Compound, Method, Remark, n-type Schottky barrier [eV], p-type Schottky barrier [eV], expt.
"film of ZrTe(10-11) (P-6m2) on InSe(0001) (P63/mmc), coincidence cell 2", r2SCAN+rVV10 with HSE06 band edges, this method failed a lab check: a barrier's change between two metals on one substrate, 0.461, 0.661, -
Fd-3m HfMo2(100) on C2221 Y3TaO7(010), r2SCAN+rVV10 with HSE06 band edges, this method failed a lab check: a barrier's change between two metals on one substrate, 0.689, 4.38, -
TaN/Ga2AsP(110) Schottky junction, r2SCAN with HSE06 band edges, this method failed a lab check: a barrier's change between two contacts on one III–V crystal; this method failed a lab check: a barrier's change between two nitrides or other such compounds on Si or Ge, 1.20, 0.612, -
P63/mmc Cr2AlC(0001) on I41/amd In2S3(001), r2SCAN+rVV10 with HSE06 band edges, this method failed a lab check: a barrier's change between two metals on one substrate, 0.318, 1.61, -
"Fm-3m Al(110) on Pnnm RuSb2(010), fit 3", r2SCAN+rVV10 with HSE06 band edges, this method failed a lab check: a barrier's change between two metals on one substrate, -0.117, 0.638, -
"film of Pd(111) (Fm-3m) on CdSe(110) (F-43m), coincidence cell 3", r2SCAN+rVV10 with HSE06 band edges, this method failed a lab check: a barrier's change between two metals on one substrate, -0.187, 1.58, Pd on CdSe: Schottky barrier for electrons 0.42 eV (n-type)
Fm-3m Al(100) on Fd-3m ZnGa2O4(110), r2SCAN+rVV10 with HSE06 band edges, this method failed a lab check: a barrier's change between two metals on one substrate, 0.0790, 4.34, -
Ca/GaAs(110) Schottky junction, r2SCAN with HSE06 band edges, this method failed a lab check: a barrier's change between two contacts on one III–V crystal; this method failed a lab check: a barrier's change between two nitrides or other such compounds on Si or Ge, 0.548, 0.677, "Ca on GaAs: Schottky barrier for electrons 0.56 eV (300 K, n-type, highest reported value)"
Ag/Ga2AsSb(001) Schottky junction, r2SCAN with HSE06 band edges, this method failed a lab check: a barrier's change between two contacts on one III–V crystal; this method failed a lab check: a barrier's change between two nitrides or other such compounds on Si or Ge, 0.226, 0.186, -
film of Hf2Si(001) (I4/mcm) on GaP(110) (F-43m), r2SCAN+rVV10 with HSE06 band edges, this method failed a lab check: a barrier's change between two metals on one substrate, 1.27, 0.947, -
"film of TaSe3(001) (P21/m) on HfO2(100) (P42/nmc), coincidence cell 3", r2SCAN+rVV10 with HSE06 band edges, this method failed a lab check: a barrier's change between two metals on one substrate, 4.76, 1.54, -
monolayer WS2 on Sn(100), r2SCAN+rVV10 with HSE06 band edges, "this method failed a lab check: a barrier's change between two contacts, against spectra", 0.624, 1.44, -
NbS2 contact to InSe monolayer, r2SCAN+rVV10 with HSE06 band edges, "this method failed a lab check: a barrier's change between two contacts, against spectra", 1.81, 0.598, -
film of HfB2(11-20) (P6/mmm) on KN3(112) (I4/mcm), r2SCAN+rVV10 with HSE06 band edges, this method failed a lab check: a barrier's change between two metals on one substrate, 2.22, 3.30, -
Fm-3m Cu(100) on Pm-3m CsHgF3(100), r2SCAN+rVV10 with HSE06 band edges, this method failed a lab check: a barrier's change between two metals on one substrate, -0.0521, 2.38, -
"Pnma Ni2Si(100) on C2/c SrSiO3(100), fit 2", r2SCAN+rVV10 with HSE06 band edges, this method failed a lab check: a barrier's change between two metals on one substrate, 2.53, 3.93, -